Computed values

[r2SCAN+rVV10] HgZn5Se6 (P3m1, #156): computed minimum direct band gap = 0.740 eV
[rev-vdW-DF2] Mg2SCl2 (R-3m, #166): computed band gap = 4.01 eV
[DFT-LDA] Sb3GaP4 (P3m1, #156) (remark: doubtful: it relaxed to a cell whose proportions differ from the given one's by over 8%): volume per atom = 27.2 Å3/atom
[r2SCAN meta-GGA] Zn2P2O7 (C2/c, #15) (remark: without LO-TO splitting): top zone-centre optical mode = 1221 1/cm
[r2SCAN meta-GGA] MgGa2TiO6 (R3, #146): lowest zone-center optical phonon frequency (negative if imaginary) = 157.8 1/cm
[HSE06 hybrid DFT] Y2LaInO (P4/mmm, #123): electronic DOS in a window of about ±0.2 eV centered on the Fermi energy = 0.568 states/eV per atom
[GGA-PBEsol] CaLuSeS (R3m): Debye temperature from elastic wave velocities = 331.8 K
[HSE06 hybrid DFT] InB3N2Sb2 (P-4m2, #115): computed band gap = 0.00 eV